Simulation summary

Compound & Space group & Case & Functional & Result \\
\hline
CF₂ (polytetrafluoroethylene) & No. 62 & H interstitial & the study of a defect (r²SCAN+rVV10, against HSE06's band edges) & defect's formation energy in mid-gap, under the growth that favours it 2.07 eV; formation energy of interstitial H⁺ at the valence-band top 0.49 eV \\
ZnSCl2 & P1 & - & DFT-r2SCAN & density 2.36 g/cm³; cohesive energy 2.76 eV/atom \\
O₃₁Sr₃₂ & No. 10 & - & DFT-r2SCAN & calculated band gap 0.0 eV \\
O₆P₂Rh & No. 15 & - & DFT-r2SCAN & net magnetic moment 0.0 μB/atom \\
Cs₂Pd₃Te₄ & No. 69 & H interstitial & the study of a defect (r²SCAN+rVV10, against HSE06's band edges, with one trapped carrier's self-interaction removed) & defect's formation energy in mid-gap, under the growth that favours it 1.69 eV \\
Al₁₆Li₁₆S₂Se₃₇Zn₈(010) & No. 1 & - & r²SCAN+rVV10 & surface energy 0.7 J/m2 \\
Na₁₅O₂₀W₄(010) & No. 2 & on: anion & r²SCAN+U & adsorption energy of H on an anion -2.72 eV \\
Ba₃CaH₂S₃ & No. 123 & - & DFT-HSE06 & calculated least direct gap 3.18 eV; calculated band gap with spin-orbit coupling 3.12 eV \\